Computed values

Compound, Space group, Case, Theory, Remark, Result, experiment
Ca4Al3Si, Pmm2, "neutral hydrogen in an interstitial position (H_i), simulation box of 32 atoms", DFT (PBEsol), -, electronic density of states near the Fermi level (within about 0.4 eV) 0.574 states/eV per atom, -
orthorhombic LiInS2, -, "neutral missing indium atom (v_In), simulation box of 32 atoms", PBEsol+D3(BJ), -, calculated largest gap near E_F 1.069 eV; calculated HOMO-LUMO gap 0.362 eV, undoped LiInS2 (Pna21): band gap = 3.59 eV (298 K)
double perovskite La2ZnIrO6(010) surface, -, 11.5 Å thick film, HSE06 hybrid DFT, -, surface energy γ 1.27 J m-2, -
Al3As2Sb, P6_3mc, "neutral missing antimony atom (v_Sb), simulation box of 48 atoms", AM05, "doubtful: the moment doesn't fit the electron count, so bands are partly filled on this k-mesh", net spin magnetisation per cell 0.778 μ_B; largest local spin magnetic moment μ_spin 0.050 μ_B, -